First-principles data

compound, symmetry, case, theory, result
AlW2B2, Cmmm, spin-orbit: if heavy, "the Boltzmann equation for a metal (on r2SCAN's electron-phonon coupling, with PBEsol's spin-orbit correction)", "phonon-limited resistivity at 300 K in r2SCAN, with any correction for spin-orbit coupling 14.52 μΩ cm; phonon-limited resistivity at 300 K along the best direction in r2SCAN, with any correction for spin-orbit coupling 7.21 μΩ cm; ratio of the highest to the lowest resistivity by direction in r2SCAN, with any correction for spin-orbit coupling 5.94; mean free path of electrons at 300 K in r2SCAN, with any correction for spin-orbit coupling 8.9 nm; Drude lifetime of the electrons at 300 K 13.5 fs; resistivity at 300 K of a square wire 8 nm wide in r2SCAN, with any correction for spin-orbit coupling 12.6 μΩ cm"
Zr4AsTe5, C2/m, spin-orbit: if heavy, "the Boltzmann equation for a metal (on r2SCAN's electron-phonon coupling, with PBEsol's spin-orbit correction)", "phonon-limited resistivity at 300 K in r2SCAN, with any correction for spin-orbit coupling 175.36 μΩ cm; phonon-limited resistivity at 300 K along the best direction 99.30 μΩ cm; ratio of the highest to the lowest resistivity by direction 5.68; mean free path of electrons at 300 K in r2SCAN, with any correction for spin-orbit coupling 2.8 nm; Drude lifetime of the electrons at 300 K in r2SCAN, with any correction for spin-orbit coupling 7.5 fs; resistivity at 300 K of a square wire 8 nm wide in r2SCAN, with any correction for spin-orbit coupling 124.7 μΩ cm"